Computed values

With PET-OMat-S (machine-learned potential), we obtain for monoclinic In<sub>3</sub>AlN<sub>4</sub> (indium aluminum nitride) (C2/m) an enthalpy of formation of -0.02 eV/atom.
With MACE-MPA-0 (machine-learned potential), we obtain for tetragonal In<sub>3</sub>P<sub>2</sub>As (I-4m2) an enthalpy of formation of -0.24 eV/atom.